- α-cristobalite SiO$_{2}$(101) surface with 4.9 single silanol groups per nm², C atom (bonded to H, O and 2 C; one of 3 alike) of intact adsorbed Al(OiPr)3, adsorbate coverage of 0.61 per nm²: PBEsol ΔSCF on r²SCAN+rVV10 geometries (remark: not checked against measurements) core-level C 1s binding-energy shift (relative to C bonded to H, O and 2 C in gaseous Al(OiPr)3) -0.40 eV
- amorphous HfO$_{2}$ with a surface OH density of 6.7 nm⁻², C atom (bonded to 2 C and S) of intact adsorbed PhSH, adsorbate coverage of 0.84 per nm²: HSE06 ΔSCF on r²SCAN+rVV10 geometries (remark: not checked against measurements; one small patch, and a learned potential made the glass) core-level C 1s binding-energy shift (relative to C bonded to 2 C and S in gaseous PhSH) -0.62 eV
- clean W(110), C atom (in C8H10O2Ru; bonded to 3 C and Ru; one of 2 alike) of reacted tricarbonyl(2,3-dimethylbutadiene)ruthenium (split into C8H10O2Ru (on W) and CO (on W)), adsorbate coverage of 0.88 per nm²: PBEsol ΔSCF on r²SCAN+rVV10 geometries (remark: not checked against measurements; other products may be lower; a charge-transfer final state, so the main line may lie higher) core-level C 1s binding-energy shift (relative to C bonded to 3 C and Ru in gaseous Ru(dmbd)(CO)3, after adding the adsorbate-free surface's work function) -1.34 eV
- clean Co(0001), C atom (bonded to 3 H and C) of intact adsorbed EtOH, adsorbate coverage of 1.19 per nm²: RPBE ΔSCF on r²SCAN+rVV10 geometries (remark: not checked against measurements; the hole is probably overscreened in this small cell) core-level C 1s binding-energy shift (relative to C bonded to 3 H and C in gaseous EtOH, after adding the adsorbate-free surface's work function) -0.83 eV
- clean Mo(110), C atom (in CH3; bonded to 3 H, and to 3 Mo of the surface) of the adsorbed product of the step SiMe3* → SiMe2* + Me* (earlier: SiMe3(NMe2) dissociates at its bond to NMe2), adsorbate coverage of 0.89 per nm²: r²SCAN ΔSCF on r²SCAN+rVV10 geometries (remark: not checked against measurements; the product may have lower forms) shift in carbon 1s binding energy, after adding the work function of the surface without adsorbate, from that of C bonded to 3 H and one Si in N,N-dimethyltrimethylsilylamine vapour -0.79 eV, ΔBE_initial(C 1s) vs. C bonded to 3 H and Si in Me3SiNMe2(g), with Φ of the adsorbate-free surface added 2.41 eV, ΔBE_final(C 1s) (screening term, vs C bonded to 3 H and Si in gas-phase Me3SiNMe2, adsorbate-free surface WF added) -3.20 eV
- bare C54-TiSi2(001), C atom (in CH3; bonded to 3 H, and to Si of the surface) of reacted InMe3 (split into C2H6In (on Si and Ti) and CH3 (on Si)), coverage 0.64 per nm²: r²SCAN ΔSCF on r²SCAN+rVV10 geometries (remark: not checked against measurements; the thin slab distorts; the surface is metastable, as it has a lower form; other products may be lower) chemical shift ΔE$_{b}$ of the C 1s core level, vacuum-referenced by adding the adsorbate-free surface's work function, relative to C bound to 3 H and In in an isolated In(CH3)3 molecule -1.43 eV, initial-state part of the C 1s shift (relative to C bonded to 3 H and In in gaseous InMe3, after adding the adsorbate-free surface's work function) 0.86 eV, final-state (screening) part of the C 1s shift (relative to C bonded to 3 H and In in gaseous InMe3, after adding the adsorbate-free surface's work function) -2.29 eV
- amorphous InGaZnO$_{4}$ with a surface OH density of 6.9 nm⁻², C atom (in CH3; bonded to 3 H, and to Ga of the surface) of reacted AlMe3 (split into C2H6Al (on O) and CH3 (on Ga)), adsorbate coverage of 0.86 per nm²: PBEsol ΔSCF on r²SCAN+rVV10 geometries (remark: not checked against measurements; one small patch, and a learned potential made the glass; the surface is metastable, as it has a lower form; other products may be lower) C 1s photoelectron binding-energy shift ΔE$_{b}$, taking C bonded to 3 H and Al in gaseous (CH3)3Al as zero -1.03 eV
- clean Rh(111), C atom (in C8H10O2Ru; bonded to 3 C and Ru; one of 2 alike) of the adsorbed product of the step Ru(dmbd)(CO)3 → Ru(dmbd)(CO)2* + CO* (dmbd = 2,3-dimethylbutadiene), adsorbate coverage of 1.01 per nm²: RPBE ΔSCF on r²SCAN+rVV10 geometries (remark: not checked against measurements; the product may have lower forms; a charge-transfer final state, so the main line may lie higher) core-level C 1s binding-energy shift (relative to C bonded to 3 C and Ru in gaseous Ru(dmbd)(CO)3, after adding the adsorbate-free surface's work function) -1.49 eV
- Ru(0001), with a quarter layer of O in hcp hollows (2×2), C atom (bonded to 3 H and Al; one of 2 alike) of intact adsorbed AlMe2(OiPr), coverage 0.99 per nm²: RPBE ΔSCF on r²SCAN+rVV10 geometries (remark: not checked against measurements) C 1s binding energy shift relative to C bonded to 3 H and Al in gas-phase dimethylaluminum isopropoxide, after adding the work function of the adsorbate-free surface -1.74 eV
- clean β-Si$_{3}$N$_{4}$(0001) surface, C atom (in C3H9Si; bonded to 3 H and Si, and to Si of the surface) of the adsorbed product of the step SiMe3(NMe2) → SiMe3* + NMe2*, adsorbate coverage of 0.67 per nm²: HSE06 ΔSCF on r²SCAN+rVV10 geometries (remark: not checked against measurements; the surface is metastable, as it has a lower form; the product may have lower forms) C 1s core-level shift relative to C bonded to 3 H and one Si in gas-phase SiMe3(NMe2) 0.72 eV
- pristine TiN (100) facet, C atom (bonded to 3 H and C) of intact adsorbed MeCHO, adsorbate coverage of 0.86 per nm²: RPBE ΔSCF on r²SCAN+rVV10 geometries (remark: not checked against measurements; the hole is probably overscreened in this small cell) core-level C 1s binding-energy shift (relative to C bonded to 3 H and C in gaseous MeCHO, after adding the adsorbate-free surface's work function) -3.82 eV
- nitrided SiO2 on the polar faces of 4H-SiC, C atom (bonded to 1 C at 1.67 Å and 4 Si at 1.78 to 1.89 Å; 1.7 Å from the defect's centre; 1.7 Å into the 4H-SiC from the interface at the Si face (0001) of 4H-SiC) at a C dangling bond (backed by three Si, a C adatom over a second-layer C) (charge +1; at the interface at the Si face (0001) of 4H-SiC) in a stack: r²SCAN ΔSCF on HSE06 geometries (remark: atoms' shifts narrowly missed their lab check; one small model of the interface) C 1s chemical shift relative to the same atom in the absence of the defect 2.26 eV